Calculated properties

| crystal | case | theory | remark | lowest helium-ion bombardment energy capable of producing the threshold recoil [eV] | lowest neon-ion bombardment energy capable of producing the threshold recoil [eV] | lowest argon-ion bombardment energy capable of producing the threshold recoil [eV] | lowest krypton-ion bombardment energy capable of producing the threshold recoil [eV] | lowest xenon-ion bombardment energy capable of producing the threshold recoil [eV] | knock-on threshold (incident electron energy) [keV] |
|---|---|---|---|---|---|---|---|---|---|
| pristine Al(100) after an uptake of 3.1 O atoms nm⁻² | recoil ejection of O from the surface, primary knock-on atom O in the topmost position, 3 O–Al bonds to the slab, directed along the normal toward vacuum, 1.27 nm² cell, 0 K | r2SCAN molecular dynamics | this method missed its lab check on differences between elements' cohesive energies; from the kinematics of one elastic head-on hit from behind, so not a sputtering threshold | 15.4 | 9.99 | 12.1 | 18.3 | 25.5 | 67.4 |
| m-HfO2(-111) surface, modified from bare by replacing O with 2 Cl (3.1 nm⁻²) | recoil ejection of Hf from the surface, Hf pushed directly away from the surface along its normal, 4 Hf-O and 2 Hf-Cl bonds holding it, 2.33 Å beneath the uppermost atom, 1.31 nm² cell at 0 K | r2SCAN molecular dynamics | not checked against measurements; may be off, as the trajectory didn't conserve energy well; it probably has to squeeze past another atom; from the kinematics of one elastic head-on hit from behind, so not a sputtering threshold | 252 | 59.2 | 36.2 | 24.8 | 22.1 | 923 |
| pristine Mo(110) after an uptake of 4.8 S atoms nm⁻² | recoil ejection of S from the surface, primary knock-on atom S in the topmost position, 3 S–Mo bonds to the slab, directed along the normal toward vacuum, 0.84 nm² cell, 0 K | r2SCAN molecular dynamics | this method missed its lab check on differences between elements' cohesive energies; from the kinematics of one elastic head-on hit from behind, so not a sputtering threshold | 15.5 | 6.47 | 6.21 | 7.66 | 9.72 | 82.9 |
| chlorinated rutile TiO2(110), with 2.6 terminal Cl and 2.6 bridging Cl per nm² | recoil ejection of O from the surface, O bonded to 2 Ti atoms of the slab and 1.26 Å lower than the highest atom, initial velocity along the outward normal, 1.15 nm² supercell, T = 0 K | r2SCAN molecular dynamics | not checked against measurements; from the kinematics of one elastic head-on hit from behind, so not a sputtering threshold | 12.9 | 8.40 | 10.1 | 15.4 | 21.4 | 57.2 |
| fluorinated rutile SnO2(110), with 4.7 terminal F and 4.7 bridging F per nm² | recoil ejection of F from the surface, topmost F, bonded to 1 surface Sn atom, initial velocity along the outward normal, 1.29 nm² supercell, T = 0 K | r2SCAN molecular dynamics | not checked against measurements; not converged with the k-mesh; from the kinematics of one elastic head-on hit from behind, so not a sputtering threshold | 7.88 | 4.54 | 5.19 | 7.52 | 10.3 | 37.8 |
| low-cristobalite SiO2(101) with 4.9 single silanol groups per nm², then 3.7 HCl per nm² added | recoil ejection of H from the surface, kick along the outward normal to the H atom and not to its ligands, which has 1 H-Cl bond to the surface or its ligands and lies 0.40 Å below the highest atom, 1.63 nm² cell at 0 K | r2SCAN molecular dynamics | not checked against measurements; from the kinematics of one elastic head-on hit from behind, so not a sputtering threshold | 9.27 | 32.9 | 62.1 | 127 | 197 | 2.73 |
| Si0.5Ge0.5(100)-(2×1):H, one H per dimer atom, with an F areal density of 6.5 nm⁻² replacing H | recoil ejection of F from the surface, topmost F, bonded to 1 surface Si atom, initial velocity along the outward normal, 1.22 nm² supercell, T = 0 K | r2SCAN molecular dynamics | not checked against measurements; may be off, as the trajectory didn't conserve energy well; from the kinematics of one elastic head-on hit from behind, so not a sputtering threshold | 8.17 | 4.70 | 5.37 | 7.79 | 10.6 | 39.2 |
| Si(100)-(2×1), with one H on each dimer atom, then modified (added HF: 1.7 per nm²) | recoil ejection of H from the surface, kick along the outward normal to the H atom, which has 1 H-Si bond to the surface and is outermost, 1.18 nm² cell at 0 K | r2SCAN molecular dynamics | this method missed its lab check on differences between elements' cohesive energies; from the kinematics of one elastic head-on hit from behind, so not a sputtering threshold | 5.60 | 19.9 | 37.5 | 76.7 | 119 | 1.65 |